First-principles data

Compound & System & Theory & Remark & Result \\
\hline
substitutional Er_Hf defect at the (010) 180° domain wall of Pca2_1 Hf₀.₅Zr₀.₅O₂ & Pbca-like wall with tetragonal mode reversed and polar layers in registry, layered cation order along c, q = -1, defect at (0, 0, 0) in the nonpolar parent cell, one defect per 53 Å² of wall, wall motion with O passing through the cation plane & r²SCAN on r²SCAN+rVV10 geometries & not checked against measurements & ΔE‡ for motion of the undefected domain wall, same area of wall 0.774 eV \\
F₂ adsorbate on chlorinated P2_1/c HfO₂(1̄11), 2.3 terminal and 6.9 bridging Cl nm⁻² & associative (non-dissociative) adsorption at 0.76 nm⁻² & rev-vdW-DF2//r²SCAN+rVV10 & not checked against measurements; at best metastable, as a reacted form is lower in r2SCAN+rVV10 & E_ads (negative for stable adsorption) -0.37 eV \\
a-InGaZnO₄ at a low density of 5.24 g/cm³ & O atom (neighbours Ga at 1.85 Å (which has 4 O), Ga at 1.91 Å (5 O), Ga at 1.92 Å (4 O)), melt-quench model no. 2, without defects, 1 eV smearing, energy calibration from the experimental ZnO peak position & r²SCAN with a full core hole & not checked against measurements; a learned potential made the glass & O K-edge σ_abs at peak 1 of 4 1.41 Mb; cross section at the 2nd of 4 maxima in the O K-edge NEXAFS 1.01 Mb; O K-edge NEXAFS cross section at the 3rd of 4 maxima 0.52 Mb; photoabsorption cross-section σ at O K-edge peak 4 of 4 0.36 Mb \\
amorphous SiO2 with 4.1 OH per nm² & inhibitor layer of 1-hexene (bound by BuCHCH2 + H* → C6H13*), 1.45 nm² cell & HSE06-D3(BJ)//r²SCAN+rVV10 & r2SCAN+rVV10 missed its lab check on layers' densities and losses; one patch of a glass that a learned potential made; the slab has a lower form; this layer may not form & reaction energy per additional molecule on increasing the coverage from 0 to 0.7 nm⁻² -1.37 eV; reaction energy per additional molecule on increasing the coverage from 0.7 to 1.4 nm⁻² -1.16 eV; reaction energy per additional molecule on increasing the coverage from 1.4 to 2.1 nm⁻² -1.17 eV; reaction energy per additional molecule on increasing the coverage from 2.1 to 2.8 nm⁻² -1.03 eV; reaction energy per additional molecule on increasing the coverage from 2.8 to 3.4 nm⁻² -0.84 eV; reaction energy per additional molecule on increasing the coverage from 3.4 to 4.1 nm⁻² 0.01 eV \\
Au_6 on bare Ge(100)-p(2×2) featuring buckled surface dimers, no passivation & most stable structure located, not reacted with the substrate & HSE06+D3(BJ)//r²SCAN+rVV10 & the same calculation in r2SCAN+rVV10 missed its lab check; rests on an intact structure that is metastable against reacting with the surface & cohesive energy per atom of the adsorbed cluster, including its bonding to the surface, vs. free atoms (positive = bound) 3.18 eV; energy cost of dividing into two surface-bound clusters with 4 and 2 atoms 1.09 eV \\
the reaction SiHI2* → SiI2* + H* on Si-terminated IrSi(011) (axes b < a < c) & - & harmonic transition-state theory on RPBE//rev-vdW-DF2 & - & log10(kf/s⁻¹) at 200 °C 8.3; log10(kf/s⁻¹) at 300 °C 9.1; log10(kf/s⁻¹) at 400 °C 9.8; log10 of the site-normalized backward rate constant in s⁻¹ at unit coverages, 300 °C 6.4 \\
a-InGaZnO (In:Ga:Zn = 3:1:1) & O atom (bonded to 3 Ga; 3.03 Å from the defect) at an O vacancy (charge 0; the missing O was bonded to 2 In and 2 Zn; nearest metals In at 1.7 Å, Zn at 2.1 Å, In at 2.2 Å, Zn at 2.6 Å and Ga at 3.2 Å) & DFT-r2SCAN & such values missed their lab check; a learned potential made the glass & NQCC C_Q for ¹⁷O 6.01 MHz; η (EFG) 0.21 \\
Mo(110) (clean surface) & ordered monolayer of the phosphonic acid C10H6F17O3P (R-PO(OH)2 → RPO3H* + ½ H2, R = 1H,1H,2H,2H-perfluorodecyl), packing density 2.38 molecules/nm², 1 per supercell & optB88-vdW on rev-vdW-DF2 geometries & this kind of calculation missed its lab check; such changes were mostly too negative; noisy by about 0.05 eV & work function difference (coated minus uncoated) -0.76 eV \\